{"compound": "NaAgIn2Se4 (10-14)", "space_group": "R3m", "method": "r2SCAN+rVV10", "surface energy σ [J m⁻²]": 0.46}
{"compound": "Cu2CdBS3Br (0 0 1)", "space_group": "Pmn2_1", "method": "r2SCAN", "surface energy σ [J m⁻²]": 0.29}
{"compound": "Co3Be3SiB2", "space_group": "P-62m", "system": "(10-11) surface, no spin", "method": "PBEsol", "surface energy σ [J m⁻²]": 1.89}
{"compound": "Cs6Ta5ReOCl4F30", "space_group": "P1", "system": "(10-1) surface", "method": "r2SCAN+rVV10", "surface energy σ [J m⁻²]": 0.16}
{"compound": "MgCdInAsSe2 (10-10)", "space_group": "P3m1", "method": "r2SCAN", "surface energy σ [J m⁻²]": 0.62}
{"compound": "MgAl3SiP5 (6 0 1)", "space_group": "C222", "method": "r2SCAN+rVV10", "remark": "may be polar", "surface energy σ [J m⁻²]": 1.16}
{"compound": "Ag2CdSiTe4 (1 0 1)", "space_group": "I-4", "method": "r2SCAN", "surface energy σ [J m⁻²]": 0.26}
{"compound": "Ag2BiNi2V3O12", "space_group": "I41/acd", "system": "(100) surface", "method": "r2SCAN+U", "remark": "may be polar", "surface energy σ [J m⁻²]": 0.92}
{"compound": "ReRuOsB6 (1 3 1)", "space_group": "Amm2", "method": "r2SCAN", "surface energy σ [J m⁻²]": 3.04}
{"compound": "Li2BeTe2 (1 1 0)", "space_group": "I-42d", "method": "r2SCAN", "surface energy σ [J m⁻²]": 0.31}
{"compound": "Fe2NiPd (1 0 0)", "space_group": "P4/mmm", "method": "r2SCAN", "surface energy σ [J m⁻²]": 2.24}
{"compound": "Li4La3Pt4 (1 2 1)", "space_group": "Immm", "method": "r2SCAN", "surface energy σ [J m⁻²]": 0.89}
{"compound": "Cs2CdSn (1 1 0)", "space_group": "Cmcm", "method": "r2SCAN+rVV10", "surface energy σ [J m⁻²]": 0.31}
{"compound": "Ta2VRe2 (1 1 1)", "space_group": "P4/mmm", "method": "r2SCAN", "surface energy σ [J m⁻²]": 3.43}
{"compound": "LaSn3 (0001)", "space_group": "R-3m", "method": "LDA", "surface energy σ [J m⁻²]": 0.61}
{"compound": "KAuTe (11-24)", "space_group": "P6_3/mmc", "method": "r2SCAN", "surface energy σ [J m⁻²]": 0.24}